- TiSi (titanium silicide) (space group Cmmm), (010)-oriented surface, film thickness 16.4 Å: DFT (PBEsol) mean distance to the nearest neighbour 2.623 Å, distance between the film's outermost nuclei 14.41 Å, shortest distance between two atoms 2.623 Å